Simulation summary

| Compound | Space group | Method | Remark | Formation energy [eV per atom] | measured |
|---|---|---|---|---|---|
| Ba2AuP | R3m | PBEsol | - | -0.80 | - |
| La2Fe3MoC4 | C222 | r²SCAN | - | -0.01 | - |
| copper germanium sulfide | Imm2 | PBEsol | - | -0.37 | Cu2GeS3 (Cc): formation enthalpy = -226 kJ/mol, or -0.39 eV/atom (298 K, EMF) |
| Rh3Zn2Sb | P-3m1 | vdW-DF-cx | doubtful: it includes the strain energy of another functional's geometry | -0.42 | - |
| V2PdSi2 | Immm | PET-OMAD-S (machine-learned potential) | - | -0.48 | - |
| In3AlN3As | Pmm2 | PBEsol | - | -0.11 | - |
| Ba3SrC8 | C2 | r2SCAN+D3(BJ)-ATM | doubtful: it includes the strain energy of another functional's geometry | -0.17 | - |
| Pb3Zn2Se5 | R3m | r2SCAN+rVV10+SOC | - | -0.60 | - |
| SrCaZnBi2 | Cmc21 | BEEF-vdW | - | -0.68 | - |
| LaAuZnSb2 | P3m1 | PBEsol | - | -0.57 | - |
| WC2 | R-3m | BEEF-vdW | - | 1.19 | - |
| CSi3Ge4 | R3m | LAK | doubtful: it includes the strain energy of another functional's geometry | 0.36 | - |
| CsTlZrF6 | P312 | PBEsol | - | -3.14 | - |
| MgCdZn2S3Se | Cm | LDA | - | -0.92 | - |
| CaZn3Au4 | P4/mmm | r²SCAN | - | -0.34 | - |
| Zr4CN2O | P2/m | r²SCAN | doubtful: two programs disagree under PBEsol | -1.96 | - |